Calculated properties

Formula  Functional  Remark  Result
amorphous Ti61Ge22Nb17 oxide  r2SCAN+rVV10  a learned potential made the glass; this method failed its lab check; its conductivities tend to be low  κAF at 600 K 1.14 W m⁻¹ K⁻¹
glassy TiO₂-ZrO₂ (molar ratio 56:44)  r2SCAN+rVV10  a learned potential made the glass; this method failed its lab check; its conductivities tend to be low  κAF at 100 K 0.508 W m⁻¹ K⁻¹; κAF at 150 K 0.754 W m⁻¹ K⁻¹; κAF at 200 K 0.934 W m⁻¹ K⁻¹; κAF at 250 K 1.06 W m⁻¹ K⁻¹; κAF at 400 K 1.26 W m⁻¹ K⁻¹; κAF at 500 K 1.32 W m⁻¹ K⁻¹
amorphous Al55Ca26P19 oxide  r2SCAN+rVV10  a learned potential made the glass; this method failed its lab check; its conductivities tend to be low  κAF at 600 K 1.12 W m⁻¹ K⁻¹
glassy Ge₁₈Sb₁₉Te₆₃ (at.%)  r2SCAN+rVV10  a learned potential made the glass; this method failed its lab check; its conductivities tend to be low  κAF at 100 K 0.143 W m⁻¹ K⁻¹; κAF at 150 K 0.148 W m⁻¹ K⁻¹; κAF at 200 K 0.151 W m⁻¹ K⁻¹; κAF at 250 K 0.152 W m⁻¹ K⁻¹; κAF at 400 K 0.153 W m⁻¹ K⁻¹; κAF at 500 K 0.153 W m⁻¹ K⁻¹
glassy Si₀.₈₂Al₀.₁Ba₀.₀₈O₀.₄₃N₀.₉₆  r2SCAN+rVV10  a learned potential made the glass; this method failed its lab check; its conductivities tend to be low  κAF at 600 K 1.36 W m⁻¹ K⁻¹
glassy Sb₃₆Te₄₂Se₂₂ (at.%)  r2SCAN+rVV10  a learned potential made the glass; this method failed its lab check; its conductivities tend to be low  κAF at 600 K 0.166 W m⁻¹ K⁻¹
glassy Ga₇Te₇₈Se₁₅ (at.%)  r2SCAN+rVV10  a learned potential made the glass; this method failed its lab check; its conductivities tend to be low  κAF at 600 K 0.138 W m⁻¹ K⁻¹
glassy Hf₀.₅₂Si₀.₄₈O₀.₈N₀.₈  r2SCAN+rVV10  a learned potential made the glass; this method failed its lab check; its conductivities tend to be low  κAF at 600 K 0.898 W m⁻¹ K⁻¹
glassy PbO–WO₃–TeO₂ (46 mol% PbO, 40 mol% WO₃, 14 mol% TeO₂)  r2SCAN+rVV10  a learned potential made the glass; the cells have voids; this method failed its lab check; its conductivities tend to be low  κAF at 100 K 0.239 W m⁻¹ K⁻¹; κAF at 150 K 0.291 W m⁻¹ K⁻¹; κAF at 200 K 0.326 W m⁻¹ K⁻¹; κAF at 250 K 0.353 W m⁻¹ K⁻¹; κAF at 400 K 0.401 W m⁻¹ K⁻¹; κAF at 500 K 0.417 W m⁻¹ K⁻¹
glassy Ge₃₆As₂₀Te₁₉Se₂₅ (at.%)  r2SCAN+rVV10  a learned potential made the glass; this method failed its lab check; its conductivities tend to be low  κAF at 100 K 0.143 W m⁻¹ K⁻¹; κAF at 150 K 0.152 W m⁻¹ K⁻¹; κAF at 200 K 0.155 W m⁻¹ K⁻¹; κAF at 250 K 0.157 W m⁻¹ K⁻¹; κAF at 400 K 0.159 W m⁻¹ K⁻¹; κAF at 500 K 0.160 W m⁻¹ K⁻¹
amorphous Ge30Te40Se30  r2SCAN+rVV10  a learned potential made the glass; this method failed its lab check; its conductivities tend to be low  κAF at 600 K 0.129 W m⁻¹ K⁻¹
glassy Al₂O₃–Ta₂O₅–TiO₂ (31.2 mol% Al₂O₃, 28.8 mol% Ta₂O₅, 40 mol% TiO₂)  r2SCAN+rVV10  a learned potential made the glass; this method failed its lab check; its conductivities tend to be low  κAF at 100 K 0.401 W m⁻¹ K⁻¹; κAF at 150 K 0.581 W m⁻¹ K⁻¹; κAF at 200 K 0.716 W m⁻¹ K⁻¹; κAF at 250 K 0.816 W m⁻¹ K⁻¹; κAF at 400 K 0.988 W m⁻¹ K⁻¹; κAF at 500 K 1.05 W m⁻¹ K⁻¹